[Cr(H2PO4)(H2O)5]²⁺(aq), octahedral, quartet, ligand bound by 1 phosphoryl O, protonated at phosphoryl O ×2; ligand, in any protonation state: phosphate by ωB97M-V/SMD//B3LYP-D4 with no outer waters => Wiberg bond order from Cr to the ligand's phosphoryl O 0.49, lowest Wiberg bond order from Cr to water 0.32, highest Wiberg bond order from Cr to water 0.37